Density: theory against experiment

Pb5S2I6 (C2/m)
- calculated, r2SCAN+rVV10: 6.65 g/cm³
- calculated, PBE: 6.09 g/cm³
- measured: 6.79 g/cm³ (monoclinic, calculated from X-ray cell)
- measured: 6.61 g/cm³ (monoclinic)
- measured: 6.76 g/cm³ (monoclinic, calculated from X-ray cell)
- measured: 6.743 g/cm³ (monoclinic, calculated from measured lattice parameters, X-ray diffraction)

KSr4(BO3)3 (Ama2)
- calculated, r²SCAN: 4.13 g/cm³
- measured: 4.143 g/cm³ (powder, X-ray density, X-ray diffraction)

calcite-type FeBO3
- calculated, PBE: 4.15 g/cm³
- calculated, PBEsol: 4.311 g/cm³
- calculated, r²SCAN: 4.26 g/cm³
- measured: 4.28 g/cm³ (trigonal, 298 K, X-ray density)

UB4 (P4/mbm)
- calculated, r2SCAN+rVV10: 9.31 g/cm³
- calculated, r²SCAN: 9.25 g/cm³
- calculated, PBE: 9.59 g/cm³
- measured: 9.32 g/cm³ (tetragonal)
- measured: 9.38 g/cm³ (tetragonal)
- measured: 9.425 g/cm³ (tetragonal, X-ray)
- measured: 9.378 g/cm³ (X-ray density)